HSE12 predicts that trigonal Al2In13Ga9Se24 [P3] (far pair) (remark: doubtful: it includes the strain energy of another functional's geometry) has a defect–defect interaction energy (negative if attractive) of -0.076 eV.

r²SCAN+SOC gives tetragonal Sr2PtZn3Ge4 [P-4m2] an average DOS within approximately ±0.4 eV of the Fermi level of 0.336 states/eV per atom.

PBEsol gives a (11-20) slab of trigonal Zr2S [P-3m1] (7.0 Å film) a vacuum work function of 3.41 eV.

PBEsol+DMFT predicts that monoclinic Y2Cr2CoAl [C2/m] has a largest long-lived d-shell local moment in the paramagnetic state of 1.194 μB, a highest instantaneous on-site magnetic moment of the d electrons of 2.426 μB and a QP mass enhancement of 1.851.